The (010) surface of silver(II,III) oxide (Ag3O4) [P21/c] (4.6 Å thick film) was studied in LDA, where its work function equals 6.73 eV.
Within HSE06+D3(BJ), a neutral Sn-on-S antisite defect (Sn_S) in TaSnSSe3 [P3m1] (simulation box of 24 atoms) is found to have a density of states within about 0.4 eV of the Fermi level of 0.208 states/eV per atom.
Within HSE06, a Co atom occupying an Ir lattice site (Co_Ir) (site 2 of 2) in TaIr [Pmma] (1 in every 12 substituted) is found to have a substitution energy of 1.96 eV.
Within vdW-DF2, a neutral Zr-on-Ga antisite in Zr5Ga2Sb [Fmmm] (32-atom cell, from the pure elements) (remark: doubtful: it includes the strain energy of another functional's geometry) is found to have a formation energy of 1.85 eV.